According to r²SCAN, the rhombohedral Sc6Mg3O (0001) surface (R-3m) (a half-occupied layer of O termination above 3 Sc) has a vertical relaxation of surface oxygen (negative towards the centre of the slab) of -0.44 Å.
According to r²SCAN, the triclinic Na3MgHP2O8 (010) surface (P-1) (a half-occupied layer of NaMg termination above 2 O) has a vertical relaxation of surface sodium (negative towards the centre of the slab) of -0.25 Å and a vertical relaxation of surface magnesium (negative towards the centre of the slab) of -1.24 Å.
According to r²SCAN, the (010) surface of CaNiSn2 (Cmcm) (ending in Ca over 2 Sn) has a vertical relaxation of surface calcium (negative towards the centre of the slab) of -0.21 Å.
At the r²SCAN level, the hexagonal ScRuGe (10-10) surface (P-62m) (Sc termination above Ge) shows a vertical relaxation of surface scandium (negative towards the centre of the slab) of -0.15 Å.